Simulation summary

formula  case  functional  remark  slab excess energy over the bulk crystal and isolated HF and H2O at 0 K, divided by the combined area of both faces [J/m^2]  relative energy ΔE with the bulk m-phase (P21/c) and isolated HF and H2O at 0 K as reference states [meV per cation]
free-standing (111) slab of polar orthorhombic (Pca21) HfO2 with 5 cation layers  polarization along c, fluorine substituted for oxygen 2:1 on both surfaces, 2 O replaced per surface per 45 Å² cell  one-shot HSE06 on r2SCAN+rVV10 orbitals and geometries  not checked against measurements; includes the effect of the field from its faces' net charge  -0.063  54.2